Computed values

According to r2SCAN, Zr3Be3Si2B (P-62m, No. 189) has a phonon-limited resistivity at 300 K of 13.1 μΩ cm.
At the PBEsol level, KSr2Cu (P-3m1, No. 164) shows a phonon-limited resistivity at 300 K of 15.2 μΩ cm.
At the PBEsol level, KTi2Bi2H (P4/mmm, No. 123) shows a phonon-limited resistivity at 300 K of 23.5 μΩ cm.
According to PBEsol, NaPd4InSi (P4/mmm, No. 123) has a phonon-limited resistivity at 300 K of 6.5 μΩ cm.
At the PBEsol level, NaSc3Bi2Te2 (R-3m) shows a phonon-limited resistivity at 300 K of 44.0 μΩ cm.
At the r2SCAN level, NiAs-type IrSb shows a phonon-limited resistivity at 300 K of 22.8 μΩ cm.
At the r2SCAN level, LaSiH (Cmcm, No. 63) shows a phonon-limited resistivity at 300 K of 34.2 μΩ cm.
At the PBEsol level, β-CoAl shows a phonon-limited resistivity at 300 K of 3.8 μΩ cm. As measured, it has a resistivity of 16.6 μΩ cm.
At the PBEsol level, RbIr4Si3 (P4/mmm, No. 123) shows a phonon-limited resistivity at 300 K of 12.8 μΩ cm.
According to PBEsol, Pa2NiSi3 (P-6m2, No. 187) has a phonon-limited resistivity at 300 K of 20.5 μΩ cm.
At the r2SCAN level, Cu3Au-type PaIr3 shows a phonon-limited resistivity at 300 K of 6.2 μΩ cm.
According to PBEsol, AcOsN2 (P4/mmm, No. 123) has a phonon-limited resistivity at 300 K of 9.2 μΩ cm.
At the PBEsol level, Zr2MoRu (Fm-3m) shows a phonon-limited resistivity at 300 K of 11.3 μΩ cm.
According to r2SCAN, Hf3Te2 (I4/mmm, No. 139) has a phonon-limited resistivity at 300 K of 61.4 μΩ cm.
At the PBEsol level, NaLiNi2Ge2 (P4mm, No. 99) shows a phonon-limited resistivity at 300 K of 40.5 μΩ cm.
At the PBEsol level, Nb5Mo2Re (P4/mmm, No. 123) shows a phonon-limited resistivity at 300 K of 7.4 μΩ cm.